DFT results

hexagonal Mn3Ge (space group P63/mmc), (10-10) surface, ending in MnGe over 2 Mn
functional: r2SCAN
atom-projected moment m of the Mn atoms closest to the surface: 4.05 μ_B

MgNi2O3(103) surface (space group Immm, no. 71), MgNi2O3 termination above MgNi2O3
functional: r2SCAN+U
atom-projected moment m of the Ni atoms closest to the surface: 1.65 μ_B

UNi2Ge2(103) surface (space group I4/mmm, no. 139), Ni termination above Ge
functional: r2SCAN
atom-projected moment m of the U atoms closest to the surface: 2.34 μ_B

TiPtAl(10-10) surface (space group P63/mmc, no. 194), PtAl termination above 2 Ti
functional: r2SCAN
atom-projected moment m of the Ti atoms closest to the surface: 0.46 μ_B

Mn3Al2Si3(10-1) surface (space group P-1, no. 2), MnAl termination above Si
functional: r2SCAN
atom-projected moment m of the Mn atoms closest to the surface: 2.98 μ_B

MnIr2Te6(100) surface (space group C2/m, no. 12), Te termination above Ir
functional: r2SCAN
atom-projected moment m of the Mn atoms closest to the surface: 3.72 μ_B

Mn4Co5Ga (space group P4/mmm), (101) surface, ending in MnCo over MnCo and CoGa
functional: r2SCAN
atom-projected moment m of the Mn atoms closest to the surface: 3.84 μ_B
atom-projected moment m of the Co atoms closest to the surface: 2.05 μ_B

Co(VO)2(PO4)2 (space group P21/c), (001) surface, ending in O over half a plane of P and 2 O
functional: r2SCAN+U
atom-projected moment m of the V atoms closest to the surface: 0.03 μ_B
atom-projected moment m of the Co atoms closest to the surface: 2.55 μ_B

Y2Cu(SO4)2(TeO3)2(010) surface (space group P-1, no. 2), O termination above O and Te
functional: r2SCAN
atom-projected moment m of the Cu atoms closest to the surface: 0.69 μ_B

SrFe(AsO4)2(100) surface (space group C2/m, no. 12), O termination above O and As
functional: r2SCAN+U
atom-projected moment m of the Fe atoms closest to the surface: 3.85 μ_B

SrRuO3 (space group R-3c), (10-11) surface, ending in half a plane of Ru over O
functional: r2SCAN
atom-projected moment m of the Ru atoms closest to the surface: 0.51 μ_B

Ce3Ga4Cl(101) surface (space group I4/mcm, no. 140), a half-occupied layer of Cl termination above Ga
functional: r2SCAN
atom-projected moment m of the Ce atoms closest to the surface: 1.17 μ_B

awaruite (FeNi3), (110) surface, a half-occupied layer of Ni termination above FeNi
functional: r2SCAN
atom-projected moment m of the Ni atoms closest to the surface: 0.87 μ_B
atom-projected moment m of the Fe atoms closest to the surface: 3.26 μ_B

chromium tritelluride(100) surface (space group P21/c, no. 14), Te termination above 2 Te
functional: r2SCAN+rVV10
atom-projected moment m of the Cr atoms closest to the surface: 3.12 μ_B

TmFe2Si2 (space group I4/mmm), (103) surface, ending in Fe over Si
functional: r2SCAN
remark: 4f moments left out
atom-projected moment m of the Fe atoms closest to the surface: 2.52 μ_B

CoAs (space group Pnma), (011) surface, ending in As over Co
functional: r2SCAN
atom-projected moment m of the Co atoms closest to the surface: 0.05 μ_B

cubic perovskite BaVO3(100) surface, a half-occupied layer of VO2 termination above BaO
functional: r2SCAN
atom-projected moment m of the V atoms closest to the surface: 0.65 μ_B

CeZn3(101) surface (space group Pnma, no. 62), Zn termination above Ce
functional: r2SCAN
atom-projected moment m of the Ce atoms closest to the surface: 1.09 μ_B

CeMg(211) surface (space group P4/mmm, no. 123), CeMg termination above CeMg
functional: r2SCAN
atom-projected moment m of the Ce atoms closest to the surface: 1.34 μ_B

MnCoGe (space group Pnma), (101) surface, ending in Ge over Mn
functional: r2SCAN
atom-projected moment m of the Mn atoms closest to the surface: 3.68 μ_B
atom-projected moment m of the Co atoms closest to the surface: 1.25 μ_B

AuCrS2(01-12) surface (space group R-3m, no. 166), S termination above AuCr
functional: r2SCAN
atom-projected moment m of the Cr atoms closest to the surface: 2.73 μ_B

La3AlCrS7(001) surface (space group P21, no. 4), S termination above S and La
functional: r2SCAN
atom-projected moment m of the Cr atoms closest to the surface: 3.23 μ_B

LiSr3RuO6(01-12) surface (space group R-3c, no. 167), a half-occupied layer of LiSr termination above O
functional: r2SCAN
atom-projected moment m of the Ru atoms closest to the surface: 1.50 μ_B

NiVO3(10-1) surface (space group P-1, no. 2), O termination above 2 O
functional: r2SCAN+U
atom-projected moment m of the V atoms closest to the surface: 0.76 μ_B
atom-projected moment m of the Ni atoms closest to the surface: 1.61 μ_B